Crystal	Symmetry	System	Method	Remark	Result
fluorite CeO2	-	cobalt interstitial defect	DD-RSH-CAM	a lower state may be missing; this method missed its lab check on levels	ZPL for capture of a valence-band hole (initial charge state +1) 4.31 eV; Franck–Condon shift for hole capture at charge +1 0.83 eV; mean phonon energy ħω for hole capture at q = +1 60 meV; lower bound on the Huang–Rhys factor S for hole capture in charge state +1 13.9; classical NMP hole-capture barrier (initial charge state +1) 3.67 eV; luminescence peak if a centre of charge +1 captures a hole radiatively 3.48 eV
(101) surface of α-cristobalite SiO2 with a single-silanol density of 4.9 nm⁻²	-	Sb atom (in C6H18ClSb2Si2; bonded to 2 Si and Sb) of the adsorbed product of the step O-SbCl2* + Sb(SiMe3)3 → O-SbCl(Sb(SiMe3)2)* + SiMe3Cl (earlier: SbCl3 binds at O-H and loses Cl as HCl), coverage = 0.61/nm2	PBEsol ΔSCF on r2SCAN+rVV10 geometries	its lab check passed, but had no case like this; its calibration, in a metal, may not carry over; the product may have lower forms; less sure, as electrons probably drifted into a level that the hole pulls down	Sb 3d5/2 core ionization energy (relative to the vacuum level of the surface with no adsorbate, calibrated using one experimental peak) 533.32 eV
CoSi2(111)/wurtzite AlN(000-1) coincidence interface with Si and N terminations respectively, As on a Si site	-	on the highest-compression Si site, 1 solute per 1.10 nm², 9:13 surface-cell ratio, 13.9° in-plane rotation, AlN under 0.7% and 0.7% strain	DFT (r2SCAN)	not checked against measurements; an idealized interface, with no sites tried inside the AlN	segregation energy from substitutional solution in the CoSi2 bulk (negative when the solute is bound) 0.76 eV
EtCp-covered Mo(110) surface (2.3 ligands/nm²) with one O adatom added	-	supercell area of 1.75 nm²	optB88-vdW//rev-vdW-DF2	the same calculation in rev-vdW-DF2 missed its lab check on clean surfaces	formation energy ΔEf with respect to gaseous H2O and H2 -1.92 eV
beta-Ga2O3	C2/m	C on O's site next to interstitial H, on the O site with 3 Ga neighbours at a mean 1.91 Å, net spin 1 μB at charge 0 and 0 μB at charge -1	r2SCAN + one-dimensional multiphonon theory with HSE06 coupling	one charge is never the lowest (negative U); the host also self-traps holes; other routes probably dominate; such values missed their lab check badly, and real capture can be far faster	σp (direct multiphonon, 300 K, q = -1) 5.9e-16 cm²
hydroxylated monoclinic HfO2(001), with 7.6 bridging OH per nm²	-	S atom (bonded to H and C, and to Hf of the surface; accepting an H bond from O) of intact adsorbed EtSH, coverage 0.95 per nm²	PBEsol ΔSCF on r2SCAN+rVV10 geometries	its lab check passed, but had no case like this	S 2p3/2 core ionization energy (relative to the vacuum level of the surface with no adsorbate, calibrated using one experimental peak) 168.97 eV
hydroxylated (-111) surface of monoclinic ZrO2 with 4.5 bridging OH groups per nm²	-	surface Zr atom (bonded to 6 O, and to Cl of the adsorbate; 1.5 Å below the adsorbate-free surface's top heavy atom) beside intact adsorbed AlMe2Cl, coverage = 0.75/nm2	PBEsol ΔSCF on r2SCAN+rVV10 geometries	its lab check passed, but had no case like this; partly dissociated, with a bond stretched by over 18%; its calibration, in a metal, may not carry over; a bond of the surface opens; less sure for a transition metal in a compound	Zr 3d5/2 core ionization energy (relative to the vacuum level of the surface with no adsorbate, calibrated using one experimental peak) 185.91 eV
O at an interstitial site in amorphous In-Zn oxide (In:Zn = 1:3 at. ratio)	-	charge state -1, bonded neighbors of O: Zn (1.99 Å), Zn (2.07 Å), In (2.32 Å)	DFT (r2SCAN)	a learned potential made the glass	Bader charge of that O -0.97 e
YAG (Y3Al5O12)	Ia-3d	Cd on Al's site, on the 16a site with 6 O neighbours at a mean 1.92 Å, in the growth that favours it most, with chemical potentials relative to the elements of -1.42 eV for Cd and -6.85 eV for Al	r2SCAN with HSE06 band edges + a polaron self-interaction correction	not converged with the cell's size; not checked against measurements	ΔEf(q = 0) with the Fermi energy at the VBM 2.41 eV
c-BAs	-	manganese at the boron position, spin magnetic moments of 3 and 4 μB in charge states +1 and 0, respectively	HISS	may be a broken-symmetry spin state; this method missed its lab check	E(0/+1) - E_VBM 0.07 eV; E_CBM - E(0/+1) 2.08 eV
cubic Mo3Si	Pm-3n, No. 223	bromine trapped by the molybdenum vacancy, Br coordinated by 6 Mo and 3 Si	PBEsol on rescaled r2SCAN geometries	not checked against measurements; the small cell strains the interstitial, raising its energy	interstitial Br–vacancy binding energy without zero-point correction (positive = attractive) 7.41 eV; energy released when the vacancy captures an interstitial Br atom (positive if exothermic, with r²SCAN zero-point correction) 7.43 eV
amorphous InGaZnO4 of low density (4.75 g/cm³)	-	O vacancy with one H 3.1 Å away (charge 0; as H on metal; the missing O was bonded to 1 In, 1 Ga and 1 Zn; the metals nearest to the vacant site are In at 1.7 Å, Zn at 2.2 Å, Zn at 3.2 Å, In at 3.4 Å and Ga at 3.4 Å)	DFT (r2SCAN)	not checked against measurements; a learned potential made the glass; this form is never the stable one in HSE06	standard deviation σ of the entire In, Ga and H hyperfine pattern in ESR 568.4 mT; RMS field spread σB of the whole In, Ga and H EPR hyperfine pattern about its center of gravity (largest single-nucleus contribution excluded) 14.6 mT; spin-density participation ratio normalised to a cell of about 170 atoms 0.025
rhombohedral LaAlO3	R-3c, No. 167	calcium at the lanthanum position adjacent to calcium at the lanthanum position, charge-state-specific ground-state geometry	HSEsol	rough, as the host's stress is far from linear; the supercell may bias an open shell's anisotropy; not checked against measurements	rate of change of the formation energy with equibiaxial tensile strain in (001), charge -1, Fermi level at the top of the valence band 85 meV/%; rate of change of the formation energy with uniaxial-stress tensile strain along [100], q = -1, Fermi energy at the valence band edge, lowest value over orientations -50 meV/%; maximum strain derivative of the defect formation energy over orientations, uniaxial tension along [100], charge state -1, Fermi level at the VBM 60 meV/%
zinc-blende GaAs	F-43m	interstitial O, charge -2, Td symmetry, local vibrational mode: the only one, 3-fold degenerate	RPBE at r2SCAN's lattice	-	ω_harm (64-site cell, 1 k-point) 381 1/cm
diamond-cubic Ge	Fd-3m	vanadium (V, which isn't a vacancy) on Ge's site, at the measured lattice, charge -1, spin 1, about Td symmetry, nucleus: V with 4 Ge at 2.46 to 2.47 Å, part of the defect and with the most spin	hybrid DFT (HSE06)	transition-metal guests' couplings missed their lab check; the orbital term is left out, and may be large	isotropic hyperfine constant a_iso of vanadium-51 -40.1 MHz; vanadium-51 axial hyperfine parameter b (with A∥ = a + 2b) 0.00 MHz
clean Ta-terminated θ-TaN(0001)	-	ordered monolayer of the phosphonic acid C18H39O3P (R-PO(OH)2 → RPO3H* + ½ H2, R = octadecyl), grafting density 3.36 molecules/nm², 1 per simulation cell	optB88-vdW on rev-vdW-DF2 geometries	not checked against measurements; the uncoated surface has a lower, rebuilt form; a packing that reacted further is lower, so the layer may not last	reaction energy per molecule relative to the uncoated surface and gas-phase molecules (negative = favorable) -5.04 eV
InP (F-43m) with Sb replacing 3.12% of the P atoms (6.1×10²⁰ cm⁻³)	-	ordered doping with neutral centers, lattice parameters constrained to undoped r2SCAN+rVV10 values, excluding spin-orbit coupling	DFT (r2SCAN)	not checked against measurements	host-core-aligned shift of the valence band maximum (VBM) with doping 0.065 eV; unfolded weight at the valence band edge Ev 95 %; antimony character of the valence band edge 7.9 %; change in CBM energy due to doping, with the host atom cores as reference 0.031 eV; spectral weight retained by the conduction band edge 97 %; atom-projected weight of Sb at the conduction band edge EC 0.8 %
bare Cu(100)	-	ordered monolayer of C6H6O (R-OH → RO* + ½ H2, R = phenyl)	optB88-vdW on rev-vdW-DF2 geometries	not checked against measurements; a small difference, which magnifies errors	ΔE_rxn per additional molecule for a coverage change from 3.94 to 4.51 nm⁻² (exothermic if negative) -0.7 eV; ΔE_rxn per additional molecule for a coverage change from 4.51 to 5.26 nm⁻² (exothermic if negative) -0.6 eV
surface step Al(CH3)3* + Ti(CH3)Cl3* → Al(CH3)3Cl* + Ti(CH3)Cl2* on the aluminum-terminated (110) face of Al3Ti	-	-	RPBE//rev-vdW-DF2	this method puts whole depositions too far uphill	ΔE of reaction with adsorbates at infinite separation 0.27 eV
amorphous In-Ga-Zn oxide (In:Ga:Zn = 1:4:1)	-	O atom (bonded to 1 In, 1 Ga and 1 Zn at 1.80 to 2.39 Å), defect-free, quenched sample 8	r2SCAN with semicore states	such values missed their lab check; a learned potential made the glass; the sign means little, as η is near 1	¹⁷O quadrupole coupling C_Q (eQV_zz/h) 5.21 MHz
AlN(10-10), with one F on each top Al and one H on each top N	-	Cl atom (in BCl2; bonded to B; one of 2 alike) of reacted BCl3 (split into BCl2F (with F from the slab, with no bond to the surface) and Cl (on Al)), coverage = 1.08/nm2	HSE06 ΔSCF on r2SCAN+rVV10 geometries	its lab check passed, but had no case like this; other products may be lower	Cl 2p3/2 core ionization energy (relative to the vacuum level of the surface with no adsorbate, calibrated using one experimental peak) 206.45 eV
As2Se3 in non-crystalline form	-	one NO molecule, at the saddle point of the hop through one cell's limiting aperture, centered 1.89 Å from the closest atom of the undeformed glass, nearest contact N–As 2.17 Å	r2SCAN+rVV10	a learned potential made the glass; the search can miss sites where the gas takes an electron or reacts; what the saddle joins is unconfirmed; the gas is partly an ion, which semilocal DFT favours	highest harmonic frequency from the guest-only partial Hessian 1570 1/cm; 2nd highest harmonic vibrational wavenumber of the guest in the rigid glass 430 1/cm; 3rd highest harmonic frequency of the guest (host atoms fixed) 210 1/cm; 4th highest harmonic frequency from the guest-only partial Hessian 140 1/cm; 5th highest harmonic frequency from the guest-only partial Hessian 110 1/cm
an O vacancy with added H near the interface of Al2O3 on GaN(0001)	-	1.1 Å into the amorphous Al2O3 from interface 1, the Ga face, (0001), of GaN against Al2O3	HISS	one site in one model; includes a wider rearrangement of the stack; not checked against measurements	energy required to remove the H atom to a free neutral atom at fixed defect charge +1 3.65 eV
CuAu-I ordered In0.5Ga0.5As	-	indium antisite on the arsenic site, In and Ga in alternate (001) planes (the real alloy is mostly random), charge +2, atom: Ga with 3 As at 2.43 to 2.49 Å and 1 In at 2.57 Å, 2.6 Å from the defect	r2SCAN ΔSCF	such values missed their lab check, which had only other elements; the ground state's spin is unsure; one k-point can split like atoms by about 0.3 eV	Ga 2p core-level binding energy shift from the defect-free crystal -0.07 eV; Ga 2p initial-state CLS vs. defect-free bulk 0.10 eV; screening contribution to the Ga 2p binding-energy shift with respect to the pristine crystal -0.17 eV
reaction Hf(N(CH3)2)3(Cp)* + H* → Hf(N(CH3)2)2(Cp)* + HN(CH3)2* on Hf/N-terminated HfN(100)	-	-	harmonic transition-state theory on r2SCAN+rVV10//rev-vdW-DF2	the same calculation in rev-vdW-DF2 missed its lab check on barriers; a lower path, on which other bonds change too, may exist; only an estimate, as no saddle converged	lg(kf/s⁻¹) at 200 °C, site-normalised, unit coverages -19.1; lg(kf/s⁻¹) at 300 °C, site-normalised, unit coverages -13.2; lg(kf/s⁻¹) at 400 °C, site-normalised, unit coverages -9.0; log10 kb (s⁻¹ per site, unit coverages) at 300 °C -15.4
amorphous In-Ga oxide (In:Ga = 2:1)	-	O atom (neighbours Ga at 1.81 Å (which has 4 O), Ga at 1.96 Å (5 O), In at 2.08 Å (6 O)), defect-free, quenched sample 1, 1 eV broadening, energy scale calibrated to ZnO's measured peak	r2SCAN with a full core hole	such values missed their lab check; a learned potential made the glass	onset energy of the oxygen K-edge NEXAFS spectrum at the 0.25 Mb level 532.02 eV; intensity-weighted mean energy of the O K-edge absorption (528–548 eV) 538.73 eV; O K-edge XAS peak position (1st of 2 peaks) 533.8 eV; O K-edge XAS peak position (peak 2 of 2) 540.0 eV
cleavage of the Y(NCO)2–NCO bond in gas-phase Y(NCO)3	-	-	r2SCAN-D4//ωB97X-D3(BJ)	not checked against measurements	ΔE_diss(0 K) 5.18 eV
amorphous In-Zn mixed oxide with a molar In-to-Zn ratio of 1:5	-	Zn atom (bonded to 4 O at 1.94 to 2.03 Å) (the highest in coupling of 3 such), defect-free, melt-quenched sample 6	LAK on r2SCAN geometries	such values missed their lab check; a learned potential made the glass	QCC C_Q for Zn-67 26.7 MHz
P_Si–H complex near the Si(001)/SiO2 interface	-	d_int = 2.7 Å (in Si, from interface #1)	DFT (r2SCAN)	one site in one model; includes a wider rearrangement of the stack; not checked against measurements	energy required to remove the H atom to a free neutral atom at fixed defect charge 0 3.03 eV; hydrogen binding energy referenced to the free atom for a Fermi level at the silicon valence band edge (positive when bound) 2.69 eV; Eb vs. free H atom (EF at Si midgap, positive if bound) 3.03 eV; energy required to remove H as a free atom with EF at the bottom of the Si conduction band 3.03 eV
Si3N4/Al0.25Ga0.75N (polar faces)	-	Ga atom (bonded to 4 N at 1.93 to 1.95 Å; 3.0 Å from the defect's centre; 3.3 Å into the Al0.25Ga0.75N from the interface at the metal face (0001) of Al0.25Ga0.75N) at interstitial H (charge +1; 1.4 Å into the Al0.25Ga0.75N from the interface at the metal face (0001) of Al0.25Ga0.75N) in a stack	hybrid DFT (HSE06)	one small model of the interface	ground-state IAO charge of Ga 0.85 e
amorphous In-Ga-Zn oxide (In:Ga:Zn = 1:3:2)	-	In atom (bonded to 5 O; to 6 O without the defect; 3.82 Å from the defect) at an O vacancy holding two H (charge 0; as two H on metals; the missing O was bonded to 1 Ga and 3 Zn; nearest metals Zn at 1.7 Å, Zn at 2.0 Å, Ga at 2.3 Å, Zn at 2.9 Å and Ga at 3.2 Å)	DFT (r2SCAN)	not checked against measurements; a learned potential made the glass; with the core hole its sign may differ	initial-state contribution to the In 1s binding energy shift from the average over In atoms in the defect-free film -0.12 eV; initial-state contribution to the In 1s binding energy shift, referenced to the same atom with no defect present 0.04 eV
isolated Mg adatom on Nb(110)	-	-	DFT (PBEsol)	the same calculation in r2SCAN+rVV10 missed its lab check on metal adatoms	atomic adsorption energy with respect to the isolated atom (negative means binding) -1.913 eV